Compound & Theory & TS N···C distance (bond cleavage) [Å] & Absolute value of the transition-state imaginary frequency, frozen slab [cm^-1] & q_ads(TS), net Bader charge [e] & ZPE correction to the forward barrier [eV] \\
\hline
CH3C(CH3)NCHCH(a) → CH3CCH3(a) + CHCHN(a) at the Al-terminated NiAl(100) surface & rev-vdW-DF2 & 2.25 & 282 & -2.79 & -0.13 \\